Calculated properties

* iPrOH adsorbed on Ru(0001), with a quarter layer of O in hcp hollows (2×2), adsorbed as the whole molecule, 0.99 per square nanometre: vdW-DF2 shortest interfacial O-Ru bond, adsorbate O to substrate Ru 2.29 Å